First-principles data

DFT (PBE) run on hafnium titanium oxide HfTiO₄ in I4₁/a (remark: doubtful: it includes the strain energy of another functional's geometry) finished: energy of mixing from HfO2 and TiO2 in the P42/nmc structure = -65.21 meV/atom